Crystal & Space group & Case & Functional & Result \\
\hline
intermetallic Co₃Cu₃Sn₂ & Pmm2 & -2.4% uniaxial strain along [100] & SevenNet-0 (machine-learned potential) & strain-induced change in total energy 2.519 meV per atom; axial stress under uniaxial loading (tensile positive) -2.575 GPa \\
WMoO6 & Pm & +1.2% uniaxial strain along [010] & rVV10 & strain-induced change in total energy 1.382 meV per atom; axial stress under uniaxial loading (tensile positive) 2.848 GPa \\
LiPF6 & R-3 & +3% biaxial strain in the (0001) plane, other dimensions held & DFT (PBE) & ⟨dNN⟩ 1.693 angstrom; smallest first-neighbour distance of phosphorus 1.634 angstrom; longest P–neighbour distance in the first coordination sphere 1.634 angstrom \\
1T-palladium ditelluride & - & at 6 GPa & DFT (PBEsol) & D(E) averaged from about 0.2 eV below to about 0.2 eV above EF 0.454 states/eV per atom; average vF 7.182 10⁵ m/s \\